Computed values

PtNiO2, (11-20) film, about 7 Å thick (on the ordered crystal's own axes) | GGA-PBEsol (remark: not the ground state) | WF 4.8 eV
Rh₃In(100) (Pmmn), t_film = 6.8 Å | rMS-RPBEl | WF 4.5 eV